Calculated properties

BaSn₂O₂(OH)₂ in P2₁/m, oxygen vacancy defect (VO), site 4f at 0.15 0.5 0.72, in equilibrium with the phases into which the crystal would decompose by r2SCAN+rVV10 with HSE06 band edges (remark: further charges may be stable) => formation energy with Fermi level in mid gap 1.43 eV
Cu2HgSiSe3S in Pmn21, random alloy by DFT (r2SCAN) => mixing energy 4.6 meV/atom, interaction parameter 0.049 eV per shared site, density 5.99 g/cm³, volume above Vegard's law 0.0 %
SrTi(PO₄)₂ in C2/c, neutral strontium vacancy defect (VSr), Sr-rich by DFT (r2SCAN) => formation energy 12.03 eV
Ag₃BO₃ (silver(I) orthoborate) in R-3c, beryllium at the boron position (BeB) by r2SCAN with HSE06 band edges (remark: further charges may be stable) => zero phonon line (electron capture at charge 0) 1.35 eV, relaxation energy (electron capture at charge 0) 0.73 eV, mean phonon energy (electron capture at charge 0) 46 meV, classical barrier to nonradiative capture (electron capture at charge 0) 0.13 eV, emission peak if radiative (electron capture at charge 0) 0.62 eV, emission width at 300 K (electron capture at charge 0) 0.51 eV
zinc-blende SiGe, vacancy–oxygen defect pair (Vac(Ge)–Oᵢ), an ordered alloy by hybrid DFT (HSE06) (remark: v_Ge–O_i can rearrange into a lower defect) => net spin moment (charge 0) 0 μB
AgScP2Se6 in P-31c by r2SCAN+rVV10 => exfoliation energy 16.7 meV/Å², exfoliation energy 60 meV/atom, layer ionisation energy 5.94 eV, layer electron affinity 4.03 eV
Cu2O in Pn-3m, (111) surface, ending in O over 4 Cu, from the bulk band edges by hybrid DFT (HSE06) => electron affinity 3.49 eV [measured: Cu2O (cuprite, Pn-3m): electron affinity 3.3 eV (approximate)]
SrZrF6 in Cmme, F vacancy, site 16o at 0.19 0.13 0.74 by hybrid DFT (HSE06) => transition level above valence band (+1/0) 7.47 eV, transition level below conduction band (+1/0) 1.25 eV, transition level above valence band (0/-1) 7.49 eV, transition level below conduction band (0/-1) 1.23 eV
Tb2Ti2O5S2 in I4/mmm, N on S's site, in the growth that favours it most by r2SCAN with HSE06 band edges => formation energy with Fermi level in mid gap 2.81 eV
Cu₂InAlSe₄ in I-4, (110) slab, terminated by Se over CuAl, from the bulk band edges by hybrid DFT (HSE06) => ionization potential 5.89 eV
InBF₄ (indium(I) tetrafluoroborate) in Pnma, (100) slab, terminated by F (out of BF) over B (out of BF) and 2 F, from the bulk band edges by DFT (r2SCAN) => ionization potential 7.76 eV
θ-aluminum(III) oxide, diffusion of interstitial magnesium, doubly positive by DFT (r2SCAN) (remark: this method missed its lab check) => migration barrier (along [0 1 0]) 0.50 eV
LiN3 in C2/m, P on N's site, site 2d at 0 0.5 0.5 by r2SCAN with HSE06 band edges => zero phonon line (hole capture at charge -1) 2.82 eV, relaxation energy (hole capture at charge -1) 1.89 eV, mean phonon energy (hole capture at charge -1) 72 meV, lower bound on the Huang Rhys factor (hole capture at charge -1) 26.1, classical barrier to nonradiative capture (hole capture at charge -1) 0.12 eV, emission peak if radiative (hole capture at charge -1) 0.94 eV
CePdIn4 in Cmcm, (001) surface, ending in In over In and CePdIn and, on the other side, ending in In over CePdIn by DFT (r2SCAN) => mean surface energy 1.01 J/m², mean tensile surface stress averaged over directions 0.7 N/m
Ba₂Mg(BO₃)₂ in R-3m, antisite magnesium on the barium sublattice (MgBa) by r2SCAN with HSE06 band edges => zero phonon line (hole capture at charge -1) 4.72 eV, relaxation energy (hole capture at charge -1) 1.34 eV, mean phonon energy (hole capture at charge -1) 49 meV, lower bound on the Huang Rhys factor (hole capture at charge -1) 27.6, classical barrier to nonradiative capture (hole capture at charge -1) 2.13 eV, emission peak if radiative (hole capture at charge -1) 3.38 eV
Mg₃Ta₂Al₁₈ in Fd-3m, (111) slab, terminated by 3 Al over 3 Al and Mg by DFT (r2SCAN) => work function 4.17 eV